Computed values

SnS-type monolayer of SnSiSe2 (Si and Se above, Sn and Se below), with no polar displacement, on its own relaxed lattice | r²SCAN (remark: not checked against measurements; the gap closes away from the polar form, so it's sensitive to the k-mesh) | total energy minus that of the polar form 277.25 meV per 4-atom cell
α-quartz SiO2, pair made of a C-on-O substitution and a Na interstitial defect, charge 0, spin 1/2, about C1 symmetry, nucleus: O with 2 Si at 1.60 Å, 2.79 Å from the atom with the most spin | HSE | isotropic hyperfine parameter a for ¹⁷O -4.50 MHz | anisotropic part b of the ¹⁷O hyperfine interaction (A∥ = a_iso + 2b) -3.20 MHz | ¹⁷O nuclear quadrupole coupling e²Qq/h -5.77 MHz | quadrupole asymmetry parameter 0.23 | Voronoi spin population of the atom 0.018 electrons | s contribution to the site's PAW-sphere spin magnetisation 0.001 electrons
Cu_Ir at the IrAl(110)/α-quartz SiO2(0001) coincidence interface with O-terminated SiO2, one solute per 1.27 nm² of interface, lattice-matched at 10:6 surface cells with a 0° twist, mismatch strain of 1.4% and -0.6% taken up by SiO2 | r²SCAN (remark: not checked against measurements; an idealized interface, with no sites tried inside the SiO2; the partner has distorted; the host has moments that may be an artifact) | min E_seg vs. substitutional solute in bulk IrAl (E_seg < 0: segregation favored) -2.13 eV
Si(OH)3-Si(SiH3)(GeH3)2/F⁻ etch reaction (SiGe cluster model, Si-Si bond breaking, aqueous), 3 added explicit waters, c(etchant) = 1 mol/L, along the associative path | ωB97M-V/C-PCM//B3LYP-D4 (remark: this method missed its lab check) | Gibbs energy ΔG of the post-reactive complex relative to the reactants at infinite separation (25 °C) -69.8 kJ/mol